Computed values

Calculations on TaNiAs [Pnma] with DFT (r2SCAN) yield an energy width of the hyperbolic regime of 0.00 eV, a chroma in the L*a*b* color space of 3, a L* of 75, a CIELAB a* of 1, a b* component in CIE L*a*b* color space of 2 and a lowest principal plasma energy of 2.22 eV. With DFT (r2SCAN), we obtain for B₄C₃Ni₄Y₃ [I4/mmm, #139] an energy width of the hyperbolic regime of 0.00 eV, a chroma in the L*a*b* color space of 2, a L* of 76, a CIELAB a* of 2, a b* component in CIE L*a*b* color space of -1 and a lowest principal plasma energy of 2.62 eV. With DFT (r2SCAN), we obtain for Sc3Zn11 [Immm] an energy width of the hyperbolic regime of 0.00 eV, a chroma in the L*a*b* color space of 6, a L* of 78, a CIELAB a* of 2, a b* component in CIE L*a*b* color space of 5 and a lowest principal plasma energy of 3.51 eV. With DFT (r2SCAN), we obtain for BiNi₂S [P4/nmm, #129] an energy width of the hyperbolic regime of 0.00 eV, a chroma in the L*a*b* color space of 5, a L* of 82.8, a CIELAB a* of -1, a b* component in CIE L*a*b* color space of 5 and a lowest principal plasma energy of 3.64 eV. With DFT (r2SCAN), we obtain for FeLa₆Sn₂ [Fm3̄m, #225] an energy width of the hyperbolic regime of 0.00 eV, a chroma in the L*a*b* color space of 4, a L* of 76, a CIELAB a* of -3, a b* component in CIE L*a*b* color space of -3 and a lowest principal plasma energy of 2.95 eV. Calculations on Ca3Zn4Ge4 [Immm] with DFT (r2SCAN) yield an energy width of the hyperbolic regime of 0.12 eV, a chroma in the L*a*b* color space of 4, a L* of 79, a CIELAB a* of 0.00, a b* component in CIE L*a*b* color space of -4 and a lowest principal plasma energy of 1.33 eV. Calculations on ordered Hf₀.₅Ti₂.₅C₂ [Cm, #8] with DFT (r2SCAN) yield an energy width of the hyperbolic regime of 0.00 eV, a chroma in the L*a*b* color space of 3, a L* of 72, a CIELAB a* of 2, a b* component in CIE L*a*b* color space of 3 and a lowest principal plasma energy of 2.70 eV. Calculations on OZn₂Zr₃ [P4₁32, #213] with DFT (r2SCAN) yield an energy width of the hyperbolic regime of 0.00 eV, a chroma in the L*a*b* color space of 6, a L* of 77, a CIELAB a* of 3, a b* component in CIE L*a*b* color space of 5 and a lowest principal plasma energy of 2.36 eV. With DFT (r2SCAN), we obtain for SnTe2 [P-3m1] an energy width of the hyperbolic regime of 0.00 eV, a chroma in the L*a*b* color space of 21, a L* of 90, a CIELAB a* of -1, a b* component in CIE L*a*b* color space of 21 and a lowest principal plasma energy of 6.06 eV. Calculations on I₂SeTh₂ [R3̄m, #166] with DFT (r2SCAN) yield an energy width of the hyperbolic regime of 0.62 eV, a chroma in the L*a*b* color space of 13, a L* of 64, a CIELAB a* of -10, a b* component in CIE L*a*b* color space of 8 and a lowest principal plasma energy of 0.44 eV. With DFT (r2SCAN), we obtain for BiNi₂O₄ [Fd3̄m, #227] an energy width of the hyperbolic regime of 0.00 eV, a chroma in the L*a*b* color space of 5, a L* of 52, a CIELAB a* of 4, a b* component in CIE L*a*b* color space of -4 and a lowest principal plasma energy of 1.16 eV. With r2SCAN+rVV10, we obtain for CHf₄N [Cmmm, #65] an energy width of the hyperbolic regime of 0.00 eV, a chroma in the L*a*b* color space of 6, a L* of 71, a CIELAB a* of 1, a b* component in CIE L*a*b* color space of 6 and a lowest principal plasma energy of 3.63 eV. Calculations on Mo₃Ti₅ [Pmm2, #25] with DFT (r2SCAN) yield an energy width of the hyperbolic regime of 0.00 eV, a chroma in the L*a*b* color space of 3, a L* of 79.7, a CIELAB a* of 0.00, a b* component in CIE L*a*b* color space of 3 and a lowest principal plasma energy of 3.44 eV. With r2SCAN+rVV10, we obtain for Si₃Y [I4/mmm, #139] an energy width of the hyperbolic regime of 0.00 eV, a chroma in the L*a*b* color space of 1, a L* of 83, a CIELAB a* of 1, a b* component in CIE L*a*b* color space of 1 and a lowest principal plasma energy of 3.77 eV. With DFT (r2SCAN), we obtain for CsCl-type CaCd an energy width of the hyperbolic regime of 0.00 eV, a chroma in the L*a*b* color space of 12, a L* of 75.2, a CIELAB a* of -10, a b* component in CIE L*a*b* color space of -7 and a lowest principal plasma energy of 6.48 eV. With DFT (r2SCAN), we obtain for Sc₃SiTe₂ [P3̄m1, #164] an energy width of the hyperbolic regime of 0.00 eV, a chroma in the L*a*b* color space of 2, a L* of 69, a CIELAB a* of 1, a b* component in CIE L*a*b* color space of 2 and a lowest principal plasma energy of 3.40 eV.